Calculated properties

Nb₂ZrSi₂ (P4/mbm, #127) by r2SCAN -> zirconium 4d density of states at the Fermi energy per eV per zirconium atom 0.36, niobium 4d density of states at the Fermi energy per eV per niobium atom 0.37, silicon 3p density of states at the Fermi energy per eV per silicon atom 0.046
Au₄CuSi (P-1, #2) by r2SCAN -> cell volume per atom 17 Å^3/atom
Al₃Zn₂Mg₂ (C2/m, #12) by r2SCAN -> K0 68 GPa
CuAgF₃ (P6₃/mmc, #194) by r2SCAN -> energy above the ground-state hull 56 meV/atom, cohesive energy Ec 3.40 eV/atom, D_calc 5.45 g/cm^3
Zn₆PdLa (P4/mmm, #123) by r2SCAN -> imaginary part of the interband dielectric function at 0.5 eV 100, imaginary part of the interband dielectric function at 0.75 eV 73, imaginary part of the interband dielectric function at 1 eV 47, imaginary part of the interband dielectric function at 1.25 eV 40, imaginary part of the interband dielectric function at 1.5 eV 32, imaginary part of the interband dielectric function at 2 eV 17
Ce2Ti2O7 (Fd-3m) by HSE06 -> theoretical Eg^dir 2.27 eV
HfPo (P6₃/mmc, #194) by r2SCAN -> K0 91 GPa
Sr2NiPt3Sb4 (P-4m2) by r2SCAN -> imaginary part of the interband dielectric function at 3 eV 8.4, imaginary part of the interband dielectric function at 5 eV 7.7
PtGeTe₄ (C2/m, #12) by r²SCAN+rVV10 -> unscreened free-electron (Drude) plasma energy 4.11 eV, unscreened plasma energy (minimum over polarisation directions) 3.25 eV, first (lowest) plasmon energy 18.36 eV, Q_LSP (−ε′/ε″) at 633 nm 0.24, percentage of solar radiation absorbed by an opaque slab 35 %, VLT (10 nm film) 17 %
SrCu5 (F-43m) by r2SCAN -> imaginary part of the interband dielectric function at 0.5 eV 65, imaginary part of the interband dielectric function at 0.75 eV 42, imaginary part of the interband dielectric function at 1 eV 34, imaginary part of the interband dielectric function at 1.25 eV 34, imaginary part of the interband dielectric function at 1.5 eV 22, imaginary part of the interband dielectric function at 2 eV 13
CuLa₂Ge₂ (C2/m, #12) by r2SCAN -> elastic constant C46 -6.7 GPa
IrCu₂Cs₂O₆ (R-3m, #166) by r2SCAN -> DOS(EF) (with SOC) 0.47 per eV per atom